First-principles data

[DFT-r2SCAN] rhombohedral NiAuSe2 [#166]: magnitude of the Au quadrupole coupling constant = 522 MHz, position of the highest-frequency peak in the gold NQR spectrum = 261 MHz
[DFT-r2SCAN] Ba3HfIr2O9 [P63/mmc]: magnitude of the Ir quadrupole coupling constant = 833 MHz, position of the highest-frequency peak in the iridium NQR spectrum = 417 MHz
[r²SCAN+rVV10] orthorhombic SrAu2As4 [#70]: magnitude of the Au quadrupole coupling constant = 853 MHz, position of the highest-frequency peak in the gold NQR spectrum = 428 MHz
[DFT-r2SCAN] monoclinic NiAuSe4 [#10]: magnitude of the Au quadrupole coupling constant = 315 MHz, position of the highest-frequency peak in the gold NQR spectrum = 161 MHz
[DFT-r2SCAN] tetragonal HfAu2 [#139]: magnitude of the Au quadrupole coupling constant = 58.8 MHz, position of the highest-frequency peak in the gold NQR spectrum = 29.4 MHz
[DFT-r2SCAN] tetragonal La4PdAg [#124]: magnitude of the Pd quadrupole coupling constant = 43.9 MHz, position of the highest-frequency peak in the palladium NQR spectrum = 13.2 MHz, electric field gradient Vzz at Ag = -1.24 ×10²¹ V/m², electric field gradient asymmetry η at the silver nucleus = 0.00
[r²SCAN+rVV10] monoclinic Hg2IrBr8 [#12]: magnitude of the Ir quadrupole coupling constant = 413 MHz, position of the highest-frequency peak in the iridium NQR spectrum = 207 MHz
[DFT-r2SCAN] Ca2IrPt3Sn4 [P-4m2]: magnitude of the Ir quadrupole coupling constant = 86.3 MHz, position of the highest-frequency peak in the iridium NQR spectrum = 43.2 MHz
[DFT-r2SCAN] hexagonal K3LuIr2O9 [#194]: magnitude of the Ir quadrupole coupling constant = 86.3 MHz, position of the highest-frequency peak in the iridium NQR spectrum = 43.2 MHz
[DFT-r2SCAN] orthorhombic Y2RhIrZn [#44]: magnitude of the Ir quadrupole coupling constant = 665 MHz, position of the highest-frequency peak in the iridium NQR spectrum = 366 MHz
[DFT-r2SCAN] tetragonal BaIr4Si4 [#87]: magnitude of the Ir quadrupole coupling constant = 271 MHz, position of the highest-frequency peak in the iridium NQR spectrum = 140 MHz
[DFT-r2SCAN] tetragonal MgIr4Sn6 [#121]: magnitude of the Ir quadrupole coupling constant = 81.9 MHz, position of the highest-frequency peak in the iridium NQR spectrum = 42.2 MHz